Calculated properties

YTeI (Pmmn, no. 59)
functional: DD-r2SCANH with spin-orbit coupling
theoretical band gap: 2.29 eV

Cs2ZrH4F2 (I4/mmm)
functional: HSE
theoretical band gap: 3.08 eV

LiAuI4 (P21/c, no. 14)
functional: HSE
theoretical band gap: 1.18 eV

hexagonal GeSb4Te7 (P-3m1)
functional: r2SCAN+D4
theoretical band gap: 0.37 eV
expt.: GeSb4Te7 (amorphous): optical gap 0.5 eV (film, optical transmission)

KInI2 (R-3m)
functional: DD-r2SCANH with spin-orbit coupling
theoretical band gap: 3.97 eV

CaHo3Ni4B16 (P4/nmm)
functional: r²SCAN
remark: 4f levels left out
theoretical band gap: 0.00 eV

ZnBr2O4 (I-42d)
functional: HSE
theoretical band gap: 3.43 eV

CsSnSiH (P3m1, no. 156)
functional: HSE
theoretical band gap: 1.47 eV

CaPrCo2O6 (R32)
functional: r²SCAN
remark: 4f levels left out
theoretical band gap: 0.06 eV

TiHg (P4/nmm, no. 129)
functional: GGA-PBEsol
theoretical band gap: 0.00 eV

Sr4IrPt3 (Pmma, no. 51)
functional: r2SCAN+rVV10
theoretical band gap: 0.00 eV

MnSbSe2Cl (C2/m)
functional: HSE
theoretical band gap: 1.87 eV

SrMgSi (Pnma, no. 62)
functional: HSE
theoretical band gap: 0.36 eV

SeBr2Cl2 (I-42m, no. 121)
functional: HSE
theoretical band gap: 3.27 eV

Li2MgCdSb2 (P-4m2, no. 115)
functional: an optimally tuned hybrid with spin-orbit coupling
theoretical band gap: 1.55 eV

K2PbW2O8 (R-3m, no. 166)
functional: HSE
theoretical band gap: 5.04 eV